HF* on Mo(111) was studied in rev-vdW-DF2, where its minimum adsorbate–surface F–Mo distance equals 2.40 Å and its F–H bond length in the adsorbate equals 0.99 Å.
Within rev-vdW-DF2, HF bound to the (001) face of β-Mo$_{2}$N terminated by both molybdenum and nitrogen is found to have a minimum adsorbate–surface F–Mo distance of 2.39 Å and a F–H bond length in the adsorbate of 0.99 Å.